r2SCAN+rVV10 gives the band of the Al-O stretch of OH bonded to two Al (mixed with the bend of OH bonded to two Al; one mode per cell) at the reacting site after the step O-H* + (O)2HfCl2* → (O)3HfCl* + HCl (earlier: HfCl4 binds at O-H and loses Cl as HCl, then the grafted group loses Cl as HCl to another O-H) on hydroxylated α-Al2O3(0001), with 15.3 bridging OH per nm² (1.4 nm² cell) (remark: the product may have lower forms) a mean internuclear distance r of the bonds taking part in the stretch of 1.831 Å and a bond-parallel Cartesian force constant k∥ between the two bonded atoms of 9.7 eV/Å².

rev-vdW-DF2 predicts that the band of the Ga-O stretch of OH bonded to Ga (mixed with the Sn-O stretch of O bonded to Ga, In and Sn; Ga-O stretch of O bonded to Ga, In and Sn; 2 modes per cell) at the reacting site after the step O-SnMe3* + H2O → O-SnMe2(OH)* + CH4 (earlier: SnMe4 binds at O-H and loses Me as CH4) on amorphous InGaZnO4 surface with 6.9 OH groups per nm² (1.2 nm² cell) (remark: one small patch, and a learned potential made the glass; the product may have lower forms) has a mean internuclear distance r of the bonds taking part in the stretch of 1.821 Å.

rev-vdW-DF2 predicts that the band of the Mo-Cl stretch of Cl bonded to Mo (one mode per cell) at the reacting site after the step O-MoCl3(OH)* + H2O → O-MoCl2(OH)2* + HCl (earlier: MoCl5 binds at O-H and loses Cl as HCl, then H2O replaces the grafted group's Cl with OH, releasing HCl) on low-cristobalite SiO2(101) (single-silanol coverage: 4.9 nm⁻²) (1.6 nm² cell) (remark: the product may have lower forms) has a mean internuclear distance r of the bonds taking part in the stretch of 2.278 Å.

rev-vdW-DF2 gives the band of the O-H stretch of hydrogen-bonded OH bonded to two Hf (one mode per cell) at the reacting site after the step O-H* + SiMe3(NMe2) → O-SiMe3* + HNMe2 on amorphous HfO2 surface with 6.7 OH groups per nm² (1.2 nm² cell) (remark: one small patch, and a learned potential made the glass; the product may have lower forms) a mean internuclear distance r of the bonds taking part in the stretch of 0.997 Å.

r2SCAN+rVV10 gives the band of the antisymmetric W-F stretch of F bonded to Mo and W (the higher in wavenumber of 2 such; one mode per cell) at the reacting site before the step WF4* → WF3* + F* (earlier: WF6 dissociates at its bond to F, then the fragment gives F to the face) on bare molybdenum (110) substrate (1.1 nm² cell) a mean internuclear distance r of the bonds taking part in the stretch of 1.956 Å and a bond-parallel Cartesian force constant k∥ between the two bonded atoms of 14.6 eV/Å².

rev-vdW-DF2 gives the band of the antisymmetric C-H stretch of CH3 bonded to Al (2 modes per cell) at the reacting site after the step AlMe3 → AlMe2* + Me* on bare Ru(0001) (1.0 nm² cell) (remark: the product may have lower forms) a mean internuclear distance r of the bonds taking part in the stretch of 1.103 Å.

r2SCAN+rVV10 gives the band of the Si-H stretch of SiH bonded to three Si (one mode per cell) at the reacting site before the step O-H* + O-HfCl3* → (O)2HfCl2* + HCl (earlier: HfCl4 binds at O-H and loses Cl as HCl) on Si(100)-(2×1):H,OH (one of each per dimer, OH at the same end of every dimer in a row) (1.2 nm² cell) a mean internuclear distance r of the bonds taking part in the stretch of 1.488 Å and a bond-parallel Cartesian force constant k∥ between the two bonded atoms of 16.5 eV/Å².

DFT (PBEsol) predicts that the band of the O-H stretch of OH bonded to three La (3 modes per cell) at the reacting site before the step O-H* + HfCl4 → O-HfCl3* + HCl on (0001)-oriented hexagonal La2O3 with a hydroxylated surface (OH coverage: 10.0 nm⁻²) (1.2 nm² cell) (remark: one of several forms of this termination) has a mean internuclear distance r of the bonds taking part in the stretch of 0.971 Å.